CaNi2F6(3 1 1) in Pbcn by r²SCAN -> ionization potential (IP) 6.56 eV
Na15Pb4(1 1 0) in I-43d by r²SCAN -> NH3 adsorption energy ΔE_ads in the molecular state from r2SCAN -0.55 eV
Hf2SiAs3(0 0 1) in P-4m2 by r²SCAN+rVV10 -> vacuum work function 5.43 eV
calcium metavanadate (CaV2O6) in C2/m by a search for surface states (r²SCAN) -> theoretical in-gap extent of unoccupied surface states below the bulk CBM 0.08 eV, theoretical band gap narrowing due to occupied surface states 0.40 eV, theoretical total in-gap energy width of surface states 0.48 eV
Zn2InPN4(0 1 0) in Pc by r²SCAN -> ionization potential (IP) 4.93 eV
thortveitite-type Ca2As2O7 in C2/m by r²SCAN -> mean atomic volume 14.4 A^3/atom
CaZrNi2As2(0001) in P-3m1, without spin polarization by r²SCAN+rVV10 -> surface energy per unit area 1.44 J/m^2
Li2SrGeS4 in I-42m by DD-r²SCANH with spin-orbit coupling -> theoretical electronic band gap 3.98 eV; vs experiment: band gap 3.75 eV (tetragonal)
Sr2Ti6O11N2 in Cm by r²SCAN -> mean atomic volume 12.4 A^3/atom
MnCo2Ga3 in P4/mmm by r²SCAN -> heat of formation -0.17 eV/atom
MgGa2As2 in R-3m by r²SCAN -> theoretical density 4.91 g cm⁻³, E_hull (compound itself excluded from the hull) 82 meV atom⁻¹, cohesive energy 3.05 eV/atom, DOS(EF) 0.07 per eV per atom
Sr2ZnMoO6 in I4/m, (112) surface by the study of adsorption in HSE06+D4 (starting from r²SCAN's structures) -> energy of adsorption of OH from the D4-corrected HSE06 hybrid functional 0.46 eV
BaAgP in P6_3/mmc by r²SCAN -> rigidity modulus 36 GPa, modulus of elasticity 88 GPa
HgP2 in P4_32_12 by DD-r²SCANH with spin-orbit coupling -> theoretical electronic band gap 1.76 eV
O-phase Ti2NbAl(0 0 1) by r²SCAN (remark: on (001), N next to Ti, H to Al, Nb and Ti) -> energy of dissociatively adsorbed NH3 with adjacent fragments, using the r²SCAN functional -2.13 eV
Li2PdSb in F-43m by r²SCAN+rVV10 -> theoretical density 6.38 g cm⁻³, E_hull (compound itself excluded from the hull) -14 meV atom⁻¹, cohesive energy 3.30 eV/atom, DOS(EF) 0.31 per eV per atom
MgNiIr(0 1 3) in Imma by r²SCAN+rVV10 -> surface energy per unit area 2.17 J/m^2
NaHg2In2 in I4/mmm by r²SCAN+rVV10 -> rigidity modulus 6 GPa, modulus of elasticity 17 GPa
KSbClF3 in Pbca by PBE0 -> mean atomic volume 20.7 A^3/atom
La8Ge5S in I-4 by r²SCAN (remark: the magnetic order is undecided) -> net magnetization 0.12 μ_B/atom
Ti4GaSi7(1 1 6) in I-4m2 by r²SCAN -> surface energy per unit area 1.71 J/m^2
SnVO4 in P-1, neutral V vacancy by r²SCAN+U -> net magnetic moment of the vacancy supercell relative to the pristine supercell -5 μB
TaRu2(0 0 1) in Pnma by r²SCAN -> vacuum work function 4.43 eV
HfZr2Se6 in P-3m1 by HSE06 -> theoretical smallest direct band-gap energy Eg,dir 1.86 eV, theoretical band gap with SOC 0.93 eV